DFT results

DFT-PBEsol run on Ca3Y2Hf7In2Te5 (I4/mmm) finished: magnetization M = 0.00 μB/atom
DFT (r2SCAN) run on TiRuTe (F-43m), (110) surface finished: r2SCAN-calculated energy of nondissociative adsorption of CH₄ = -0.23 eV
DFT (r2SCAN) run on ScNi3Cu2 (R3m), (02-21) surface, no spin finished: surface energy per unit area = 2.06 J/m²
DFT (r2SCAN) run on tetragonal Sc₁₃N₁₅ (I4mm) finished: formation enthalpy = -1.97 eV per atom
DFT (r2SCAN) run on tetragonal CsCoGa₄Sb₂ (P4/mmm) finished: ρ = 6.11 g/cc, energy relative to competing phases = 96 meV per atom, cohesive energy = 2.96 eV per atom, density of states at the Fermi energy = 0.44 per eV per atom
DFT (r2SCAN) run on Ba9Sn4O17 (I-4), (100) surface finished: surface energy per unit area = 0.92 J/m²
DFT (r2SCAN) run on tetragonal RbMnZnAs₂ (P4₂/mmc) finished: maximum on-site magnetic moment = 3.88 μB, spontaneous magnetization = 0.38 T, absolute spin polarisation at the Fermi level = 100 %, energy gain of the FM state over the most stable alternative spin configuration = 47 meV per magnetic atom
DFT (r2SCAN) run on triclinic NH₄AgAl₂(NH₃)F₈ (P1) finished: magnetization M = 0.00 μB/atom
DFT (r2SCAN) run on B7AsP6 (R3m) finished: magnetization M = 0.00 μB/atom
DFT (r2SCAN) run on WN (Pm-3m) finished: formation enthalpy = -0.48 eV per atom; vs expt.: WN (phase not stated): formation enthalpy = -24 kJ/mol
DFT (r2SCAN) run on orthorhombic MoFe₃B₄ (Pmmn) finished: mean atomic volume = 8.7 A^3/atom
DFT (r2SCAN) run on cubic Rh₂In₃Sb (Pn-3m) finished: B0 = 112 GPa